Within r2SCAN+rVV10, the calcium magnesium silicide Ca3MgSi2 (P21/m) is found to have a mean electron effective mass of 0.24 m_e.
Within r²SCAN, the thallium fluoride TlF (Pbcm) is found to have a mean electron effective mass of 0.49 m_e.
Within r2SCAN+rVV10, the indium gallium sulfide InGaS2 (P-1) is found to have a mean electron effective mass of 0.34 m_e.
Within r²SCAN, LiYS2 (P-3m1) is found to have a mean electron effective mass of 0.66 m_e.
wolframite-type O4ScTa was studied in r²SCAN, where its mean electron effective mass equals 2.37 m_e.
P2Se6Zn2 (P-31m) was studied in r²SCAN, where its mean electron effective mass equals 0.20 m_e.
Ba2LuAsO6 (Fm-3m) was studied in r²SCAN, where its mean electron effective mass equals 0.41 m_e.
the barium lead aluminum oxide Ba2Pb2Al2O7 (P-3m1) was studied in r²SCAN, where its mean electron effective mass equals 0.55 m_e.
Ca3PbS4 (R-3m) was studied in r²SCAN, where its mean electron effective mass equals 0.65 m_e.
Within r2SCAN+rVV10, Bi2ClIO2 (P4mm) is found to have a mean electron effective mass of 0.39 m_e.
Within r2SCAN+D4, HfS4Se2Ti (Pm) is found to have a mean electron effective mass of 0.27 m_e.
Within r2SCAN+rVV10, BrCrS (I41md) is found to have a mean electron effective mass of 0.88 m_e.
GeSeTe3Zr (Cmc21) was studied in r2SCAN+rVV10, where its mean electron effective mass equals 0.54 m_e.
gamma-AgI was studied in r2SCAN+rVV10, where its mean electron effective mass equals 0.21 m_e. Experiment gives AgI (phase not stated) an electron mass of 0.53 m_e (weighted average over directions).
the rubidium sodium scandium iodide Rb2NaScI6 (Fm-3m) was studied in r2SCAN+rVV10, where its mean electron effective mass equals 2.41 m_e.
Within r2SCAN+D4, As3BLi6 (R-3c) is found to have a mean electron effective mass of 0.43 m_e.
Within r²SCAN, AgAuBr2Cl2 (C2/c) is found to have a mean electron effective mass of 1.09 m_e.
the manganese vanadium telluride MnVTe2 (R-3m) was studied in r2SCAN+rVV10, where its mean electron effective mass equals 0.27 m_e.
Cl2SeZn2 (C2) was studied in r2SCAN+rVV10, where its mean electron effective mass equals 0.29 m_e.
O4SiZn2 phase II was studied in r²SCAN, where its mean electron effective mass equals 0.36 m_e.
2H-LiNbS2 (P63/mmc) was studied in r²SCAN, where its mean electron effective mass equals 0.62 m_e.
the yttrium copper telluride YCuTe2 (P63mc) was studied in r²SCAN, where its mean electron effective mass equals 0.61 m_e.
Ga2SSe (P63mc) was studied in r²SCAN, where its mean electron effective mass equals 0.43 m_e.
Within r²SCAN, BiIS (Pnma) is found to have a mean electron effective mass of 0.39 m_e.
Within r2SCAN+rVV10, the strontium gallium nitride Sr3GaN3 (P63/m) is found to have a mean electron effective mass of 0.24 m_e.
Within r²SCAN, NiCr2Se2S2 (C2/m) is found to have a mean electron effective mass of 2.16 m_e.
ClGaSe (P3m1) was studied in r²SCAN, where its mean electron effective mass equals 0.21 m_e.
Ba2KOSb (P4/mmm) was studied in r2SCAN+rVV10, where its mean electron effective mass equals 0.21 m_e.
Within r²SCAN, TlSeH (P21/m) is found to have a mean electron effective mass of 0.31 m_e.
Within r2SCAN+rVV10, In4SSeTe4 (Pc) is found to have a mean electron effective mass of 0.18 m_e.
Within r²SCAN, intermetallic NaBaBi (Pnma) is found to have a mean electron effective mass of 0.35 m_e.
the platinum selenide PtSe2 (P63mc) was studied in r2SCAN+rVV10, where its mean electron effective mass equals 0.23 m_e.